Simulation summary

GaB3As3Sb (P3m1) was studied in LDA, where its lowest zone-center optical phonon frequency (negative if imaginary) equals 60.32 1/cm. Within vdW-DF-C09, ZnAgAu2 (C2/m) (remark: doubtful: it includes the strain energy of another functional's geometry) is found to have a formation energy from the elements of -0.1 eV/atom. Ga7NP3As3 (R3m) was studied in PET-OMat-S+D3(BJ) (machine-learned potential), where its Voigt–Reuss–Hill shear modulus equals 42.14 GPa, its VRH-averaged elastic modulus E equals 106.8 GPa, its elastic stiffness constant C11 equals 134.2 GPa, its elastic stiffness constant C12 equals 51.69 GPa, its elastic stiffness constant C13 equals 37.58 GPa and its elastic stiffness constant C33 equals 168.1 GPa. Au7Ni (Fm-3m) was studied in EAM (force field) (remark: without LO-TO splitting), where its highest optical phonon frequency at Γ equals 137 1/cm. Within r²SCAN+rVV10, RuCaO4 (I41/a) (+1% biaxial strain in the (001) plane) is found to have a volume of 13 Å3/atom. Within PET-OMAD-S (machine-learned potential), CaCdZnO3 (P21/m) is found to have a bulk modulus B of 138 GPa. Within r2SCAN, L12 Ir3V is found to have a dimensionless electron–phonon coupling λ_el-ph of 0.291 and an electronic mean free path ℓ at room temperature of 11.46 nm. Ba3GeO (Pm-3m) was studied in r2SCAN, where its formation energy from the elements equals -1.5 eV/atom. Within PBEsol, Cd3BeO4 (I-42m) is found to have a calculated minimum vertical band gap of 0.382 eV. Within AM05, In2Au4SbBi (Fmmm) is found to have a calculated band-gap energy of 0.0 eV. Within PBEsol, ordered Mg0.75Hg0.25O (C2/m) is found to have a lowest zone-center optical phonon frequency (negative if imaginary) of 82.07 1/cm. KNaSe6At2 (R3) was studied in r2SCAN, where its average ε_∞ equals 6.566 and its directionally averaged long-wavelength refractive index equals 2.562. Within HSE06, AlPb2Ir3 (P4/mmm) (on the lattice of Ir3Ga2Al) is found to have a lowest zone-center optical phonon frequency (negative if imaginary) of 88.82 1/cm. HfTiSSe3 (P3m1) was studied in HSE06, where its calculated band-gap energy equals 0.4 eV. Within HSE06, HfPdCuIn (F-43m) (+3% biaxial strain in the (110) plane) (remark: without LO-TO splitting) is found to have a highest optical phonon frequency at Γ of 164 1/cm. Within r2SCAN, LuBrI2 (P21/m) is found to have a static ε_r of 6.